First-principles data

RuPtGa₂ (P4/mmm) by hybrid DFT (HSE06) -> single-crystal elastic constant C13 169.3 GPa, single-crystal elastic constant C33 302.7 GPa, single-crystal elastic constant C44 69.60 GPa, polycrystalline Poisson's ratio ν (Hill average) 0.336, polycrystalline longitudinal sound velocity 4.995 km/s, speed of sound (shear waves, polycrystal) 2.483 km/s
CaAuAs (P-6m2) by optB88-vdW -> single-crystal elastic constant C13 21.82 GPa, single-crystal elastic constant C33 81.49 GPa, single-crystal elastic constant C44 15.97 GPa, polycrystalline Poisson's ratio ν (Hill average) 0.337, polycrystalline longitudinal sound velocity 3.538 km/s, speed of sound (shear waves, polycrystal) 1.754 km/s
LiCuAl₂S₄ (I4̄) by DFT-PBEsol -> single-crystal elastic constant C13 57.42 GPa, single-crystal elastic constant C33 94.11 GPa, single-crystal elastic constant C44 38.94 GPa, polycrystalline Poisson's ratio ν (Hill average) 0.317, polycrystalline longitudinal sound velocity 6.117 km/s, speed of sound (shear waves, polycrystal) 3.169 km/s
CsRb₂AsF₆ (R3) by DFT-PBEsol -> single-crystal elastic constant C13 19.41 GPa, single-crystal elastic constant C33 25.35 GPa, single-crystal elastic constant C44 12.95 GPa, polycrystalline Poisson's ratio ν (Hill average) 0.345, polycrystalline longitudinal sound velocity 3.019 km/s, speed of sound (shear waves, polycrystal) 1.469 km/s
ScHBrI (R3m) by HSE06+D3(BJ) -> single-crystal elastic constant C13 7.71 GPa, single-crystal elastic constant C33 47.72 GPa, single-crystal elastic constant C44 9.78 GPa, polycrystalline Poisson's ratio ν (Hill average) 0.245
Pd₂PtAg (P4/mmm) by N12 -> single-crystal elastic constant C13 146.5 GPa, single-crystal elastic constant C33 216.3 GPa, single-crystal elastic constant C44 75.42 GPa, polycrystalline Poisson's ratio ν (Hill average) 0.357, polycrystalline longitudinal sound velocity 4.199 km/s, speed of sound (shear waves, polycrystal) 1.981 km/s
TiRhAl₂ (P4/mmm) by DFT (r2SCAN) -> single-crystal elastic constant C13 124.1 GPa, single-crystal elastic constant C33 184.0 GPa, single-crystal elastic constant C44 123.7 GPa, polycrystalline Poisson's ratio ν (Hill average) 0.266, polycrystalline longitudinal sound velocity 6.763 km/s, speed of sound (shear waves, polycrystal) 3.819 km/s
Ir₃Zn (P4/mmm) by DFT-PBEsol -> single-crystal elastic constant C13 208.5 GPa, single-crystal elastic constant C33 358.2 GPa, single-crystal elastic constant C44 136.4 GPa, ħω_p (directional average) 6.713 eV, in-plane Drude plasma frequency 7.157 eV, intraband plasma frequency ω_p (E ∥ c) 5.723 eV
PdCuZn2 (P4/mmm) by DFT-PBEsol -> single-crystal elastic constant C13 145.2 GPa, single-crystal elastic constant C33 164.1 GPa, single-crystal elastic constant C44 90.22 GPa, ħω_p (directional average) 7.941 eV, in-plane Drude plasma frequency 7.825 eV, intraband plasma frequency ω_p (E ∥ c) 8.166 eV
CaAl₂C₂ (P3̄m1) by DFT (LDA) -> single-crystal elastic constant C13 54.62 GPa, single-crystal elastic constant C33 258.6 GPa, single-crystal elastic constant C44 115.6 GPa, polycrystalline Poisson's ratio ν (Hill average) 0.169, polycrystalline longitudinal sound velocity 9.746 km/s, speed of sound (shear waves, polycrystal) 6.153 km/s
WMnAl (I4mm) by hybrid DFT (HSE06) -> single-crystal elastic constant C13 158.2 GPa, single-crystal elastic constant C33 328.2 GPa, single-crystal elastic constant C44 119.5 GPa, polycrystalline Poisson's ratio ν (Hill average) 0.262, polycrystalline longitudinal sound velocity 5.992 km/s, speed of sound (shear waves, polycrystal) 3.401 km/s
VAuAl (P63/mmc) by hybrid DFT (HSE06) (remark: not the ground state) -> single-crystal elastic constant C13 58.44 GPa, single-crystal elastic constant C33 191.9 GPa, single-crystal elastic constant C44 46.38 GPa, largest single-site spin moment (m_max) 2.547 μB, polycrystalline Poisson's ratio ν (Hill average) 0.279, polycrystalline longitudinal sound velocity 4.723 km/s
BaPdH₂ (R3̄m) by vdW-DF-cx -> single-crystal elastic constant C13 23.93 GPa, single-crystal elastic constant C33 26.61 GPa, single-crystal elastic constant C44 4.67 GPa, polycrystalline Poisson's ratio ν (Hill average) 0.370, polycrystalline longitudinal sound velocity 2.794 km/s, speed of sound (shear waves, polycrystal) 1.268 km/s
Mg3BN3 (P4/mmm) by hybrid DFT (HSE06) -> single-crystal elastic constant C13 52.13 GPa, single-crystal elastic constant C33 295.6 GPa, single-crystal elastic constant C44 26.69 GPa, polycrystalline Poisson's ratio ν (Hill average) 0.300, polycrystalline longitudinal sound velocity 8.505 km/s, speed of sound (shear waves, polycrystal) 4.543 km/s
VWS₂Te₂ (P3m1) by rVV10 -> single-crystal elastic constant C13 13.03 GPa, single-crystal elastic constant C33 52.58 GPa, single-crystal elastic constant C44 6.83 GPa, largest single-site spin moment (m_max) 0.702 μB, polycrystalline Poisson's ratio ν (Hill average) 0.285
HfAlC₂ (P4/mmm) by hybrid DFT (HSE06) -> single-crystal elastic constant C13 105.4 GPa, single-crystal elastic constant C33 335.5 GPa, single-crystal elastic constant C44 73.66 GPa, polycrystalline Poisson's ratio ν (Hill average) 0.283, polycrystalline longitudinal sound velocity 6.357 km/s, speed of sound (shear waves, polycrystal) 3.499 km/s
WRe₂S₅Te (P3m1) by rVV10 -> single-crystal elastic constant C13 21.82 GPa, single-crystal elastic constant C33 55.37 GPa, single-crystal elastic constant C44 12.12 GPa, largest single-site spin moment (m_max) 0.366 μB, polycrystalline Poisson's ratio ν (Hill average) 0.303
YAlSn (P-6m2) by DFT-PBEsol -> single-crystal elastic constant C13 37.85 GPa, single-crystal elastic constant C33 97.41 GPa, single-crystal elastic constant C44 49.36 GPa, polycrystalline Poisson's ratio ν (Hill average) 0.272, polycrystalline longitudinal sound velocity 4.648 km/s, speed of sound (shear waves, polycrystal) 2.603 km/s
AuPd₂In (P4/mmm) by DFT-PBEsol -> single-crystal elastic constant C13 142.9 GPa, single-crystal elastic constant C33 223.5 GPa, single-crystal elastic constant C44 85.86 GPa, ħω_p (directional average) 3.886 eV, in-plane Drude plasma frequency 3.507 eV, intraband plasma frequency ω_p (E ∥ c) 4.551 eV
Mg₂Hg₂Zn₃Te₇ (R3m) by DFT-PBEsol -> single-crystal elastic constant C13 28.03 GPa, single-crystal elastic constant C33 73.63 GPa, single-crystal elastic constant C44 13.31 GPa, polycrystalline Poisson's ratio ν (Hill average) 0.335, polycrystalline longitudinal sound velocity 3.306 km/s, speed of sound (shear waves, polycrystal) 1.646 km/s
Ta₂W₂Co (I4/mmm) by DFT-PBEsol (remark: not the ground state) -> single-crystal elastic constant C13 176.2 GPa, single-crystal elastic constant C33 335.8 GPa, single-crystal elastic constant C44 86.69 GPa, largest single-site spin moment (m_max) 0.524 μB, polycrystalline Poisson's ratio ν (Hill average) 0.343, polycrystalline longitudinal sound velocity 4.621 km/s
AuGeP (R3m) by BEEF-vdW -> single-crystal elastic constant C13 29.38 GPa, single-crystal elastic constant C33 277.7 GPa, single-crystal elastic constant C44 14.10 GPa, polycrystalline Poisson's ratio ν (Hill average) 0.285, polycrystalline longitudinal sound velocity 3.819 km/s, speed of sound (shear waves, polycrystal) 2.093 km/s
Al₂CO (I4̄2d) by DFT-PBEsol -> single-crystal elastic constant C13 120.9 GPa, single-crystal elastic constant C33 263.1 GPa, single-crystal elastic constant C44 120.3 GPa, polycrystalline Poisson's ratio ν (Hill average) 0.290
CsIrS₂ (R3̄m) by SOGGA -> single-crystal elastic constant C13 45.29 GPa, single-crystal elastic constant C33 101.0 GPa, single-crystal elastic constant C44 42.40 GPa, polycrystalline Poisson's ratio ν (Hill average) 0.258, polycrystalline longitudinal sound velocity 4.343 km/s, speed of sound (shear waves, polycrystal) 2.480 km/s
V₂PtS₂Se₄ (P3m1) by rVV10 -> single-crystal elastic constant C13 29.65 GPa, single-crystal elastic constant C33 40.33 GPa, single-crystal elastic constant C44 17.11 GPa, largest single-site spin moment (m_max) 1.229 μB, polycrystalline Poisson's ratio ν (Hill average) 0.301
NbRh₂Cu (P4/mmm) by hybrid DFT (HSE06) -> single-crystal elastic constant C13 201.0 GPa, single-crystal elastic constant C33 360.0 GPa, single-crystal elastic constant C44 131.0 GPa, polycrystalline Poisson's ratio ν (Hill average) 0.303, polycrystalline longitudinal sound velocity 5.987 km/s, speed of sound (shear waves, polycrystal) 3.183 km/s
LaRuAs2 (R-3m) by DFT (r2SCAN) -> single-crystal elastic constant C13 100.3 GPa, single-crystal elastic constant C33 106.3 GPa, single-crystal elastic constant C44 58.52 GPa, ħω_p (directional average) 3.801 eV, in-plane Drude plasma frequency 4.034 eV, intraband plasma frequency ω_p (E ∥ c) 3.287 eV
LuCuOTe (P4/nmm) by HISS -> single-crystal elastic constant C13 49.83 GPa, single-crystal elastic constant C33 121.9 GPa, single-crystal elastic constant C44 23.71 GPa, polycrystalline Poisson's ratio ν (Hill average) 0.306, polycrystalline longitudinal sound velocity 3.905 km/s, speed of sound (shear waves, polycrystal) 2.064 km/s
Fe₃Ni₃SbAs₂ (P6̄2m) by DFT-PBEsol (remark: not the ground state) -> single-crystal elastic constant C13 124.3 GPa, single-crystal elastic constant C33 180.7 GPa, single-crystal elastic constant C44 27.00 GPa, maximum zone-centre phonon frequency ω_max of the modelled cell 312.9 cm^-1, largest single-site spin moment (m_max) 2.255 μB, polycrystalline Poisson's ratio ν (Hill average) 0.393
K₂Ta₂SeS₃ (P3m1) by DFT-PBEsol -> single-crystal elastic constant C13 36.09 GPa, single-crystal elastic constant C33 157.7 GPa, single-crystal elastic constant C44 44.87 GPa, polycrystalline Poisson's ratio ν (Hill average) 0.233, polycrystalline longitudinal sound velocity 4.756 km/s, speed of sound (shear waves, polycrystal) 2.807 km/s
Ga₂TeSe (P4mm) by optB88-vdW -> single-crystal elastic constant C13 20.27 GPa, single-crystal elastic constant C33 45.80 GPa, single-crystal elastic constant C44 10.54 GPa, polycrystalline Poisson's ratio ν (Hill average) 0.314, polycrystalline longitudinal sound velocity 3.293 km/s, speed of sound (shear waves, polycrystal) 1.716 km/s
MgNbCo₂ (P4/mmm) by HSEsol -> single-crystal elastic constant C13 55.10 GPa, single-crystal elastic constant C33 163.6 GPa, single-crystal elastic constant C44 73.74 GPa, largest single-site spin moment (m_max) 1.561 μB, polycrystalline Poisson's ratio ν (Hill average) 0.201, polycrystalline longitudinal sound velocity 5.572 km/s